Calculated properties

With r2SCAN, we obtain for an In atom (bonded to 5 O and 1 H; to 6 O without the defect; 2.30 Å from the defect) at an O vacancy holding two H (charge +2; as one H on metal and a hydroxyl; the missing O was bonded to 3 In and 1 Ga; nearest metals Ga at 1.8 Å, In at 2.3 Å, In at 2.5 Å, In at 2.5 Å and Ga at 3.6 Å) in amorphous In-Ga-Zn oxide (In:Ga:Zn = 2:1:2) (remark: such values missed their lab check, which had only other elements; a learned potential made the glass) a ¹¹⁵In quadrupole coupling C_Q (eQV_zz/h) of 102 MHz and an electric field gradient asymmetry parameter of 0.55.
Calculations on S-substituted InP (F-43m, P-site dopant fraction 6.25%, dopant concentration 1.2×10²¹ cm⁻³) (neutral dopant repeated periodically, cell clamped at the dopant-free r2SCAN+rVV10 lattice, SO coupling ignored) with LAK on r²SCAN geometries (remark: not checked against measurements) yield a scattering potential of the dopant for conduction electrons (product of cell volume and r.m.s. matrix element, wave vector change 1.07 Å⁻¹, 0.81 eV from the band edge) of 58 eV Å³.